Computed values

We ran r2SCAN on PoGa2S4 (I4/m, No. 87) (under biaxial strain of +2.4% in the (001) plane) (remark: without LO-TO splitting) and found that its highest zone-center phonon is 401 cm-1.
When PdIrO4 (Cmmm, No. 65) (under biaxial strain of +2.25% in the (001) plane) is calculated with SevenNet-0 (machine-learned potential) (remark: without LO-TO splitting), the highest zone-center phonon is 612 cm-1.
We ran SevenNet-0 (machine-learned potential) on Al3Ga2ZnMg3 (P-62m, No. 189) (remark: without LO-TO splitting) and found that its highest zone-center phonon is 265 cm-1.
We ran HSE06 on Ca2AgAuO4 (C2/m) (remark: without LO-TO splitting) and found that its highest zone-center phonon is 568 cm-1.
We ran r2SCAN on GaAl3PBi3 (Cm, No. 8) (remark: without LO-TO splitting) and found that its highest zone-center phonon is 397 cm-1.
We ran LDA on B2 AlIr (remark: without LO-TO splitting) and found that its highest zone-center phonon is 296 cm-1.
We ran N12 on GaLiRb2F6 (Fm-3m, No. 225) (remark: without LO-TO splitting) and found that its highest zone-center phonon is 508 cm-1.
We ran SevenNet-0 (machine-learned potential) on Pt3Cd2Si (R-3m, No. 166) (remark: without LO-TO splitting) and found that its highest zone-center phonon is 260 cm-1.
When tetragonal YC2 (under uniaxial strain of -2% in the [110] direction) is calculated with N12 (remark: without LO-TO splitting), the highest zone-center phonon is 1709 cm-1.
When Ag2NiSi (I4/mmm, No. 139) is calculated with PBEsol (remark: without LO-TO splitting), the highest zone-center phonon is 234 cm-1.
When Li2Ta2SeS3 (P3m1) (+1.5% uniaxial strain along [1-100], other dimensions held) is calculated with PBEsol (remark: without LO-TO splitting), the highest zone-center phonon is 444 cm-1.
When CoIrNb (P6_3/mmc, No. 194) is calculated with PET-OMat-S (machine-learned potential) (remark: without LO-TO splitting), the highest zone-center phonon is 232 cm-1.